Formula; System; Method; Remark; ¹⁷O quadrupolar coupling constant C_Q [MHz]
amorphous InGaZnO4 (cooled at 270 K/ps); "O atom (bonded to 1 In, 1 Ga and 2 Zn; to 1 In, 1 Ga and 1 Zn without the defect; 3.99 Å from the defect) at interstitial H (charge +1; as a hydroxyl; nearest metals Zn at 2.3 Å, Zn at 2.4 Å, Ga at 2.5 Å, Ga at 2.8 Å and In at 3.2 Å)"; LAK on r2SCAN geometries; "such values missed their lab check; a learned potential made the glass"; 3.58